Ni5As2 (Ibam) by r2SCAN => cell parameter a 5.847 angstrom, length of lattice vector b 11.22 angstrom, unit-cell parameter c 4.978 angstrom, density ρ 9.014 g/cm³, mean nearest-neighbour distance 2.339 angstrom, minimum distance between any two atoms 2.321 angstrom
Nb4MnMo (P2/m, no. 10) by r2SCAN => cell parameter a 4.485 angstrom, length of lattice vector b 4.484 angstrom, unit-cell parameter c 5.374 angstrom, density ρ 8.836 g/cm³, mean nearest-neighbour distance 2.721 angstrom, Mn–neighbour distance averaged over the 8 closest atoms 2.721 angstrom